Calculated properties

Task: estimate the DFT-r2SCAN result for tetragonal Ag5YCl8 [I-4].
Answer: energy separation ΔE to the next valence band 0.17 eV

Q: What does DFT-r2SCAN give for orthorhombic SeS (selenium monosulfide) [P212121]?
A: The non-SOC r2SCAN band gap is 1.43 eV.

Task: estimate the DFT-r2SCAN result for Pd14AuAl [Amm2].
Answer: unscreened plasma frequency 4.11 eV, rms Fermi velocity ⟨v_F²⟩^(1/2) 2.91 ×10⁵ m/s, interconnect figure of merit ρλ 10.6 ×10⁻¹⁶ Ω m², plasma frequency along the direction where it is lowest 3.16 eV, maximum Drude plasma frequency 4.68 eV and ρ_0λ along the best axis 8.39 ×10⁻¹⁶ Ω m²

Q: What does DFT-r2SCAN give for tetragonal Ni2YSi2 [P4/nmm]?
A: The DOS at the Fermi level is 0.50 per eV per atom.

Task: estimate the DFT-r2SCAN result for CaYRh2Zn [Imm2].
Answer: V_zz(Ca) -2.53 ×10²¹ V/m², Ca-site field-gradient asymmetry parameter 0.67, absolute value of eQV_zz/h at the calcium nucleus 2.49 MHz, highest-frequency Ca NQR line 0.509 MHz, V_zz(Y) -6.29 ×10²¹ V/m² and Y-site field-gradient asymmetry parameter 0.75

Task: estimate the DFT-r2SCAN result for hexagonal Ga4Ni6Ba [P-6m2].
Answer: mean Bader charge on barium atoms 1.11 e, mean Bader charge on nickel atoms -0.23 e and mean Bader charge on gallium atoms 0.07 e

Task: estimate the r2SCAN+rVV10 result for orthorhombic Yb2PbSe4 [Pnma].
Answer: bandgap calculated with spin–orbit coupling (SOC) 0.00 eV

Task: estimate the DFT-r2SCAN result for orthorhombic GdPS [Pnma].
Answer: m_e* along a 0.16 m_0, b-axis electron effective mass 0.67 m_0 and electron effective mass along the c axis 14 m_0